First-principles data

| Compound | Symmetry | Method | Fermi-level density of states g(E_F) in the presence of SOC [per eV per atom] | Spin-orbit-corrected cohesive energy E_coh [eV per atom] |
|---|---|---|---|---|
| AlTa6C3S6 | C2/m | r2SCAN meta-GGA | 0.25 | 6.59 |